| formula | symmetry | case | functional | remark | isotropic ³⁵Cl hyperfine coupling a [MHz] | axial ³⁵Cl hyperfine coupling b (A∥ = a + 2b) [MHz] |
|---|---|---|---|---|---|---|
| m-ZrO2 | - | Ca_Zr–Cl_O center, charge 0, spin 1/2, on the O site with 3 Zr at a mean 2.09 Å, about C1 symmetry, nucleus: Cl with 3 O at 2.43 to 2.68 Å, 3 Zr at 2.48 to 2.87 Å and 1 Ca at 2.59 Å, part of the defect, 2.43 Å from the atom with the most spin | r²SCAN on HSE06 geometries | this charge is never the stable one; the isotropic part lacks core polarization; in a test radical the isotropic part was over 25% off the all-electron value | 57.9 | 29.0 |
| 4H-SiC | P63mc | B on C's site next to Cl on C's site, 4H polytype, charge -1, spin 1/2, on the hexagonal site of C and the quasi-cubic site of C, about C1 symmetry, nucleus: Cl with 3 Si at 2.20 to 2.45 Å, part of the defect, 2.45 Å from the atom with the most spin | DFT-HSE06 | the isotropic part lacks core polarization; in a test radical the isotropic part was over 25% off the all-electron value | 42.0 | 2.53 |